First-principles data

PET-MAD-S 1.6 (machine-learned potential) gives Al4GaP4Sb [Cm] a V/N of 22.0 Å3/atom. DFT (r2SCAN) gives the neutral In vacancy (V_In) (site 2 of 2) in In₃N₇Sc₄ [C2/m] (28-atom cell, from the pure elements) a defect formation enthalpy ΔH_f of 5.21 eV.